Computed values

Formula  Space group  System  Method  Result
CuPt-ordered AlAs2Ga  R3m, No. 160  As_i (q = 0), calculated in a cell of 28 atoms  HSE06+D3(BJ)  calculated E_gap (HOMO-LUMO) 0.655 eV; total magnetic moment per cell 1 Bohr magnetons; largest local spin magnetic moment μ_spin 0.172 Bohr magnetons
CdZnO2  P3m1  F substituting for O (next to 1 Cd and 3 Zn), 1 in 18  DFT-PBEsol  calculated E_gap (HOMO-LUMO) 0.000 eV